Calculated properties

Q: What does r²SCAN give for Ca2Ni4GeSb3 (P-4m2)?
A: The volume-normalised absorption cross-section of a small spherical particle in water over 400–700 nm is 25 μm²/μm³ and the volume-normalised absorption cross-section of a small spherical particle in water over 700–1350 nm is 7.3 μm²/μm³.

Q: What does r²SCAN give for Ca2Au7Zn12 (P-3)?
A: The N(EF) with SOC is 0.32 per eV per atom.

Q: What does r2SCAN+rVV10 give for NaH2ICl8 (C2/m)?
A: The VB1–VB2 splitting is 0.16 eV.

Q: What does r²SCAN give for CuV2S4 (F-43m)?
A: The mean local plus induced spin moment per V atom is 1.5 μ_B.

Task: estimate the r²SCAN result for ThNi2Sn2 (P4/nmm).
Answer: hyperbolic spectral bandwidth Δ(ħω) 0.00 eV and mean interband ε″ (800–2500 nm) 26

Task: estimate the r2SCAN+rVV10 shifted to the HSE06 gap result for C14H26AuF6N10Ni2O4P (P-1).
Answer: long-wavelength limit of the optical refractive index n∞ 1.59, high-frequency dielectric constant 2.53, refractive index at 589 nm 1.61, Δn(λ → ∞) 0.100, optical birefringence at 589 nm 0.106 and Abbe number (νd) 36

Task: estimate the r2SCAN+rVV10 result for Li2SrThSe4 (P2/m).
Answer: mean atoms-in-molecules (AIM) basin volume for Li 4.3 Å^3, mean atoms-in-molecules (AIM) basin volume for Sr 18.5 Å^3, mean atoms-in-molecules (AIM) basin volume for Th 21.9 Å^3 and mean atoms-in-molecules (AIM) basin volume for Se 38.5 Å^3

Task: estimate the r²SCAN result for Y3Pt2Al9 (Immm).
Answer: NN Pt–Al separation 2.52 Å, distance between nearest aluminum atoms 2.63 Å and NN Y–Al separation 3.11 Å